DFT results

Q: What does MACE-MPA-0 (machine-learned potential) give for the neutral tellurium vacancy (6-fold site) in a sheet of lanthanum telluride LaTe3 (32-atom cell, Te-rich)?
A: The energy of formation is 0.8 eV.

Q: What does PBE+D3(BJ) give for a neutral O interstitial in GeSi5N8 [Pm] (28-atom cell, from the pure elements) (remark: doubtful: it includes the strain energy of another functional's geometry)?
A: The energy of formation is 1.0 eV.

Q: What does DFT (PBEsol) give for a neutral Al vacancy in AlAs [Cmc21] (under -1% of biaxial strain in the (10-10) plane, 32-atom cell, Al-rich)?
A: The energy of formation is 4.0 eV.

Q: What does DFT (PBEsol) give for neutral antisite carbon on the nitrogen sublattice in orthorhombic Nb2CN [Pmm2] (32-atom cell, from the pure elements)?
A: The energy of formation is 2.4 eV.

Q: What does DFT (PBEsol) give for the neutral niobium vacancy (site 2 of 5) in orthorhombic niobium molybdenum nitride Nb7MoN8 [Pmm2] (32-atom cell, from the pure elements)?
A: The energy of formation is 2.4 eV.

Task: estimate the DFT (PBEsol) result for the neutral rhenium vacancy in hexagonal Re-Ru compound ReRu3 [P63/mmc] (24-atom cell, Re-rich).
Answer: energy of formation 3.8 eV

Task: estimate the PBE+D3(BJ) result for neutral antisite sulfur on the selenium sublattice in trigonal WZrS3Se [P3m1] (24-atom cell, from the pure elements).
Answer: energy of formation -0.4 eV

Task: estimate the DFT (PBEsol) result for neutral antisite niobium on the titanium sublattice in tetragonal hafnium titanium niobium nitride HfTiNbN3 [I4mm] (30-atom cell, from the pure elements).
Answer: energy of formation 1.3 eV